formula & space group & system & functional & refractive index & birefringence \\
\hline
Ni3(BO3)2 & Pnnm & on the r2SCAN+U structure & r2SCAN+U with independent particles and HSE06's gap, at long wavelengths & 1.86 & 0.0334 \\